Calculations on Ga₃MnNi₄ in R3̄m with HSE03 yield an average DOS within approximately ±0.2 eV of the Fermi level of 0.334 states/eV per atom, a spin polarization P close to the Fermi level of -20.02 % and a largest local magnetic moment (spin contribution) of 4.167 μ_B.